Computed values

1. Sn$_2$Ti$_2$Te$_3$SSe$_4$ [P1, no. 1]: r2SCANh (remark: doubtful: it includes the strain energy of another functional's geometry) energy of mixing from TiSnS2Se2 and TiSnTe2Se2 in the C2 structure 3.882 meV/atom